crystal  symmetry  system  method  remark  result
Ru  P63/mmc, No. 194  Sn randomly substituted for Ru, 3.1 per 100 lattice sites  GGA-PBEsol  -  typical dNN(Sn–Sn) 3.75 Å; typical shortest Sn–Ru distance for each Sn atom 2.70 Å; typical dNN(Ru–Ru) 2.60 Å
NH2/NH-terminated β-Si3N4(0001) (6.0 NH2 nm⁻², 6.0 NH nm⁻²)  -  band of the symmetric Si-N stretch of NH bonded to two Si (mixed with the antisymmetric Si-O stretch of O bonded to C and Si; the lower in wavenumber of 2 such; one mode per cell) at the reacting site after the step N-H* + Si(nPr)(OMe)3 → N-Si(nPr)(OMe)2* + MeOH, 1.5 nm² cell  GGA-PBEsol  such values missed their lab check in r2SCAN+rVV10; the product may have lower forms  ν̃_harm 751 cm-1
Zr on Ru's site in amorphous Ru50Ti50  -  mean over sites  PBEsol on r2SCAN geometries  not checked against measurements; a learned potential made the glass  substitution energy relative to bulk Zr and bulk Ru 0.64 eV
dissociation of adsorbed CH3NCHC(CH2)OH into adsorbed CH3NCHC(CH2)O and H on Ni/Si-terminated NiSi(010) (b < a < c setting)  -  -  rev-vdW-DF2  not checked against measurements  reaction energy for separately adsorbed reactants and products -0.87 eV
CdF2(111)  -  reaction Cd* + 2 F* + 2 H(Me2amd)(g) → Cd vacancy + Cd(Me2amd)2(g) + 2 HF(g) (Me2amd = N,N'-dimethylacetamidinate) at a top Cd atom (originally bonded to 7 F), 1.50 nm² cell  RPBE//r2SCAN+rVV10  r2SCAN+rVV10 missed its lab check on which materials etch  energy change of the overall reaction per etched atom 2.70 eV
H/Si(001)-(2×1)  -  band of the Si-H stretch of SiH bonded to three Si (one mode per cell) at the reacting site before the step H* + H* → H2(g) (at neighbouring atoms of two dimers in one row (Si-H and Sn-H)), 2.4 nm² cell  rev-vdW-DF2  -  ν̃_harm 2080 cm-1
initially bare Pd(111), after adsorbing 15.3 Br per nm²  -  0.79 nm² cell  r2SCAN+rVV10  a rebuilt layer, which a real surface needn't reach; from a provisional projection; its electronic state is in doubt; r2SCAN+rVV10's magnetism here may be an artefact  mean ICOHP per Br-Pd bond, added Br with 2 Pd neighbors -2.16 eV; ICOBI-derived mean bond order of Br–Pd bonds formed by added Br having 2 Pd in the first coordination shell 0.39
(11-20)-oriented 4H-SiC with hydrogen surface termination outside the reaction site  -  band of the bend of SiH bonded to three C (6 modes per cell) beside the reacting site before the step SiH4(g) → SiH3* + H* (at two bonded surface atoms (bare Si and bare C)), 1.1 nm² cell  r2SCAN+rVV10  not checked against measurements; less sure, as it couples to atoms that were held  surface-normal component of the infrared intensity per cell 17 km/mol
dissociation of adsorbed SiI2CH3 into adsorbed CH3 and SiI2 on Si/Ti-terminated C54-TiSi2(131) (axis setting a < b < c)  -  -  rev-vdW-DF2  this method missed its lab check; only an estimate, as no saddle converged  barrier height from the adsorbed reactant to the transition state 1.44 eV
Si dangling bond back-bonded to two Si and one O near the Al2O3/Si(001) interface  -  0.6 Å into the Si from interface 1, the upper (001) face of Si against Al2O3, total charge 0, reaction: among the atoms of Si-H + HCl, a step that breaks Si-H and O-H and forms Si-Cl, Al-O and H-H  HSE06 hybrid DFT  one path at one site in one model; a more direct path may be much lower; not checked against measurements  transition-state energy ETS referenced to the isolated neutral passivated dangling bond and HCl(g) 1.38 eV
bare GaN(10-10)  -  ordered monolayer of the phosphonic acid C2H7O3P (R-PO(OH)2 → RPO3H* + H*, R = ethyl, H* on a surface anion), 4.06 molecules per nm², 2 per cell  optB88-vdW on rev-vdW-DF2 geometries  this kind of calculation missed its lab check; such changes were mostly too negative; protons moved, so the layer isn't quite the equation's product  work function change upon coating (vacuum level shift, no band bending) 0.44 eV
orthorhombic HfO2 (Pbcn, nonpolar) doped with 3.12 cation% Al and 1.56 anion% H  -  stress-free, one quasi-random Hf31AlO63H cell  r2SCAN+rVV10  not checked against measurements  relative energy with respect to the ferroelectric Pca2_1 phase 61.4 meV per formula unit
short-circuited RuAl(110)/Hf0.5Zr0.5O2(001)/RuAl(110) capacitor with a ferroelectric Pca2_1 film  -  8 cation planes thick, ordered alloy, CsCl-type RuAl strained to fit the film, abrupt single-domain model, polarization counted from cubic fluorite, with 1 O added for each outermost cation at its top interface, at the bottom electrode  PBEsol with a finer k-mesh on r2SCAN+rVV10 geometries  the same calculation in r2SCAN+rVV10 missed its lab check; an electrode reconstructed; includes any change in the interface's bonding  Φn(P away from electrode) − Φn(P toward electrode) -0.12 eV
Mo  Im-3m, No. 229  (100) cleavage through a layer of substitutional Mn on Mo sites, 2.52 Mn per nm² or 1 per 4 primitive cells of the plane, neutral cell, cut between atomic planes 1.58 Å apart, with Mn in the crystal before cleaving  r2SCAN meta-GGA  r2SCAN probably overstates the clean faces' magnetism  QTAIM atomic charge q(Mn) 0.20 e; nearest Mn–Mo separation 2.741 Å; atomic magnetic moment of manganese 3.31 μ_B; expansion perpendicular to the sheet -0.02 Å
wurtzite GaN with Be on 25% of the cation sites and Zr on 25% of the cation sites  -  stress-free, one quasi-random Ga24Be12Zr12N48 cell  r2SCAN+rVV10  not checked against measurements  longitudinal bulk acoustic wave velocity along the c axis, open circuit 7.16 km s⁻¹
CH3CH2CH2C(ads) → CH3CH2CHC(ads) + H(ads) on the Rh(100) surface  -  -  r2SCAN+rVV10//rev-vdW-DF2  not checked against measurements  reaction energy for separately adsorbed reactants and products -0.06 eV
MgAl2O4 spinel  -  point defect Si_O  r2SCAN meta-GGA  this charge state isn't settled  QTAIM charge of the Si atom with the defect in the +5 charge state 2.74 e; QTAIM charge of the Si atom with the defect in the +4 charge state 1.68 e; QTAIM charge of the Si atom with the defect in the +1 charge state -0.82 e; QTAIM charge of the Si atom with the defect in the 0 charge state -1.47 e; QTAIM charge of the Si atom with the defect in the -1 charge state -2.13 e; QTAIM charge of the Si atom with the defect in the -2 charge state -2.77 e
a-In–Ga–Zn–O with cation ratio In:Ga:Zn = 2:1:1  -  Zn atom (bonded to 4 O; to 5 O without the defect; 2.30 Å from the defect) at an O vacancy with one H 2.9 Å away (charge -1; as H on metal; the missing O was bonded to 2 In, 1 Ga and 1 Zn; the metals nearest to the vacant site are Ga at 1.6 Å, In at 1.9 Å, Zn at 2.3 Å, In at 2.3 Å and Zn at 3.0 Å)  r2SCAN meta-GGA  not checked against measurements; a learned potential made the glass; it may ionize in a larger cell; metals trap two of the electrons, and in HSE06 such forms are almost never as stable as charge +1; without the cell's charged background, about 0.2 eV higher per unit of positive charge; with the core hole its sign may differ  initial-state Zn 1s core-level binding energy shift relative to the Zn average in the defect-free film 0.08 eV; initial-state Zn 1s core-level shift (CLS) from the same atom's binding energy in the pristine structure 0.16 eV
hexagonal La2O3  -  Si_La-V_O pair, charge 0, spin 1/2, on the O site with 4 La at a mean 2.39 Å, about Cs symmetry, nucleus: La with 6 O at 2.38 to 2.76 Å, with the most spin, mean of 2 alike  DD-PBE0 on HSE06 geometries  hardly checked against measurements for such a metal; this charge is never the stable one; the orbital term is left out, and may be large; the isotropic part lacks core polarization  A_iso(¹³⁹La) 118 MHz; anisotropic HF constant b of ¹³⁹La (defined by A∥ = a + 2b) 17.4 MHz
wurtzite GaN with Li on 8.33% of the cation sites and Si on 16.7% of the cation sites  -  stress-free, one quasi-random Ga36Si8Li4N48 cell, lowest unconstrained path found for polarization reversal in 48 formula units  HSE06 on r2SCAN+rVV10 geometries  not checked against measurements  ΔEsw (switching barrier) 116.0 meV per formula unit
periodic (111) heterostructure of alternating SrZrO3 and BaZrO3 perovskite layers  -  2 and 2 cation planes in turn, stress-free, space group P-1, pseudocubic axes a ≤ b ≤ c, single domain at 0 K and fixed strain  r2SCAN+rVV10 with PBEsol's Born charges and ε∞  not checked against measurements  out-of-plane dielectric constant between fields of ±1 MV/cm 62.0; field-induced out-of-plane polarization at 1 MV/cm 5.40 μC cm⁻²; energy-storage density W at E = 1 MV/cm (E ⊥ layers) 2.74 J/cm³
β-ZrF4(100) with one added ZrF4 unit  -  reaction Zr* + 4 F* + 2 H2(g) → ZrH2F2(g) + 2 HF(g) at the added Zr atom (originally bonded to 6 F), 1.54 nm² cell  ωB97M-V//r2SCAN+rVV10  r2SCAN+rVV10 missed its lab check on which materials etch  energy change of the overall reaction per etched atom 6.41 eV
In-Ga-O in the amorphous phase (In:Ga at. ratio 3:1)  -  O vacancy with one H 3.2 Å away (charge 0; as H on metal; the missing O was bonded to 4 In; the metals nearest to the vacant site are In at 1.9 Å, In at 2.0 Å, In at 2.4 Å, In at 3.8 Å and In at 3.8 Å)  LAK on r2SCAN geometries  not checked against measurements; a learned potential made the glass; it may ionize in a larger cell; this form is never the stable one in HSE06  rms EPR linewidth ΔB_rms (whole pattern, In, Ga and H hyperfine structure) 429.9 mT; RMS field spread σB of the whole In, Ga and H EPR hyperfine pattern about its center of gravity (largest single-nucleus contribution excluded) 54.4 mT; PR_spin (fraction of cell, ≈180 atoms) 0.049
rutile GeO2  P42/mnm  Cr on Ge's site, charge +1, spin 1/2, about D2h symmetry, nucleus: Ge with 6 O at 1.86 to 1.92 Å, 3.44 Å from the atom with the most spin, mean of 4 alike  HSE06 hybrid DFT  the isotropic part lacks core polarization  isotropic ⁷³Ge hyperfine constant -2.17 MHz; anisotropic ⁷³Ge hyperfine coupling constant b (A∥ = a + 2b) -0.13 MHz